- LiSnAs (space group R-3m): PBEsol ΔE$_f$ -0.38 eV/atom
- Ga$_4$In$_4$SeTe$_7$ (space group #6), neutral In on the Ga site (In$_\text{Ga}$) (site 2 of 4), 32-atom supercell, referenced to the pure elements: r²SCAN+rVV10 (remark: doubtful: it includes the strain energy of another functional's geometry) formation enthalpy -0.07 eV
- Sr$_2$GeSe$_4$ (space group #40): r2SCAN ΔE$_f$ -1.51 eV/atom
- AlCu$_5$Pt$_4$ (space group #2), (100)-oriented surface, 8.4 Å slab: HSE06 DOS within ~0.2 eV of E$_F$ 0.243 states/eV per atom
- Fe5WSi4 (space group P4/mmm): PBEsol ΔE$_f$ -0.53 eV/atom
- NbLa$_2$MgO$_6$ (space group #148), (11$\bar{2}$0)-oriented surface, 11.4 Å slab: r²SCAN+rVV10 ionisation energy 3.49 eV
- rock-salt CaO (space group Fm-3m), Au substituting for Ca, 1 in 16: PBEsol energy of substitution 7.04 eV
- Ni$_2$MoSi$_3$ (space group #160), (11$\bar{2}$0)-oriented surface, 7.5 Å slab: HSE06 WF 4.66 eV